[M11-L] Cu₃ZnS₄ (space group P4̄3m): electronic DOS in a window of about ±0.4 eV centered on the Fermi energy = 0.681 states/eV per atom
[HSE06] Pd8TaIn7 (space group Cmmm), middle pair (remark: doubtful: it includes the strain energy of another functional's geometry): pair association energy (negative favors association) = -0.286 eV
[HSE06] chalcopyrite cadmium silicon diarsenide: cell length a = 5.916 Å, cell length c = 10.95 Å; vs measured: a = 5.883 Å (chalcopyrite, 298 K)
[PBEsol] ordered Hf₀.₃₇₅Zr₀.₆₂₅N (space group P1̄), O-for-N substitution (ON) (site 2 of 4), 1-in-16 replacement: substitution energy E_sub = -1.20 eV
[B3PW91] In₂S₃ (diindium trisulfide) (space group Fddd), neutral In vacancy (VIn) (site 1 of 2), 40-atom simulation cell: net spin magnetization integrated over the cell = 3 μB, highest spin magnetic moment among all atomic sites = 0.455 μB
[r2SCAN] Y2Ni6B (space group Fm-3m), (111) surface, 8.9 Å film: average nearest-neighbor distance = 2.155 Å, slab thickness between the outermost nuclei = 7.291 Å, shortest interatomic distance = 1.974 Å
[SevenNet-l3i5 (machine-learned potential)] GaHg₂AgTe₄ (space group I4̄2m), Cu-for-Hg substitution (CuHg), 1-in-8 replacement: substitution energy E_sub = 0.17 eV
[HSE06] Pd₂Ti (space group I4/mmm), W-for-Pd substitution (WPd), 1-in-18 replacement: electronic DOS in a window of about ±0.4 eV centered on the Fermi energy = 0.472 states/eV per atom
[PBEsol] Cr2InCl6 (space group P-31m), (11-20) surface, 9.3 Å film: electron affinity (EA) = 5.24 eV
[EAM (force field)] Al₅NiFe₄ (space group P4/mmm): lowest ω_opt(Γ) (< 0 if imaginary) = 76.17 cm-1
[LDA] Nb2WSe2Te4 (space group P3m1), neutral Nb vacancy (site 1 of 2), 36-atom cell, from the pure elements (remark: doubtful: it includes the strain energy of another functional's geometry): formation energy = 2.31 eV
[r2SCAN] WHf₅ (space group Cmmm): electronic DOS in a window of about ±0.4 eV centered on the Fermi energy = 1.007 states/eV per atom
[PBEsol] SnLaO, thin (100)-oriented layer, slab thickness of about 10 Å, indexed in the ordered cell, La atoms nearest the surface replaced with Gd: electron work function = 3.23 eV
[PBEsol] InZnY₂, thin (110)-oriented layer, ~10 Å thick, outermost In replaced by Pb: electronic DOS in a window of about ±0.2 eV centered on the Fermi energy = 0.655 states/eV per atom
[r2SCAN] Ba3Cu4P4 (space group P-3m1): cell length a = 4.086 Å, cell length c = 16.68 Å
[r2SCAN] FePtO₂, thin (112̄0)-oriented layer, film thickness ~8 Å, plane indexed on the ordered lattice (remark: doubtful): electron work function = 4.64 eV
[r²SCAN+SOC] IrSn2 (space group Fm-3m), Pd substituting for Sn, 1 in 16: electronic DOS in a window of about ±0.4 eV centered on the Fermi energy = 0.454 states/eV per atom
[r2SCAN] AlAg₃ (space group C2/c), (001) surface, 11.7 Å thick layer: electronic DOS in a window of about ±0.2 eV centered on the Fermi energy = 0.287 states/eV per atom
[r2SCAN] MgCa₂AsSb (space group Cmc2₁): calculated width of the largest electronic gap close to E_F = 1.396 eV, calculated HOMO-LUMO energy gap ΔE_HL = 1.396 eV
[HSE06] ScNaP₂S₆ (space group Fdd2), I-for-S substitution (IS) (site 2 of 3), 1-in-24 replacement: calculated width of the largest electronic gap close to E_F = 1.285 eV, calculated HOMO-LUMO energy gap ΔE_HL = 1.251 eV, net spin magnetization integrated over the cell = 1 μB, highest spin magnetic moment among all atomic sites = 0.224 μB
[r²SCAN+D3(BJ)] VMgO₂ (space group I4₁/amd), Zr-for-vanadium substitution (Zr_V), 1-in-8 replacement: net spin magnetization integrated over the cell = 1 μB, highest spin magnetic moment among all atomic sites = 2.316 μB
[HSEsol] Mo₄TaN₅ (space group Amm2): electronic DOS in a window of about ±0.4 eV centered on the Fermi energy = 0.413 states/eV per atom
[HSE06] Al₂InNi₃, thin (110)-oriented layer, slab thickness of about 8 Å, indexed in the ordered cell, Al atoms nearest the surface replaced with Si: electron work function = 4.85 eV
[PBEsol] Ta₂MgS₄ (space group Pnnm): polycrystalline shear modulus in the Voigt-Reuss-Hill approximation = 61.79 GPa, Young's modulus (Voigt–Reuss–Hill average) = 153.0 GPa, VRH Poisson's ratio = 0.238, longitudinal sound speed in the polycrystalline material = 5.079 km s⁻¹, v_t (polycrystal) = 2.979 km s⁻¹, Θ_D (elastic) = 378.5 K
[PBEsol] ordered In₀.₇₅Ga₀.₂₅P₀.₇₅As₀.₂₅ (space group P3m1), neutral P vacancy (VP) (next to 4 In), relative to the pure elements, supercell of 32 atoms (remark: doubtful): formation energy = 2.21 eV
[r²SCAN+SOC] PtCuNb₁₆ (space group Cmmm): electronic DOS in a window of about ±0.4 eV centered on the Fermi energy = 0.943 states/eV per atom
[PBEsol] SrAl₄O₇ (strontium dialuminate) (space group C2/c), Sc-for-Al substitution (ScAl) (site 2 of 2), 1-in-8 replacement: substitution energy E_sub = -0.41 eV
[r2SCAN] ScTaCr4 (space group F-43m), Mo substituting for Ta, 12.5% Mo: electronic DOS in a window of about ±0.4 eV centered on the Fermi energy = 0.574 states/eV per atom
[SevenNet-0 (machine-learned potential)] Sc₈AsP₃Se₄ (space group R3̄m): C44 = 40.92 GPa, maximum zone-centre vibrational frequency of the computational cell = 300.8 cm-1, formation energy referenced to the R3̄m phases of Sc₂AsSe and Sc₂PSe = -0.400 meV/atom, VRH Poisson's ratio = 0.306, longitudinal sound speed in the polycrystalline material = 5.485 km s⁻¹, v_t (polycrystal) = 2.900 km s⁻¹
[r2SCAN] CuPtW (space group P4/nmm), (100) surface, 4.1 Å thick layer: electronic DOS in a window of about ±0.2 eV centered on the Fermi energy = 0.726 states/eV per atom
[PBEsol] Al₃NiPtRh (space group P4mm), (110) surface, 8.3 Å thick layer: electron work function = 4.87 eV
[PBEsol] AgZr₂Sc₆ (space group P6̄2m), (101̄0) surface, 14.6 Å thick layer: electron work function = 3.69 eV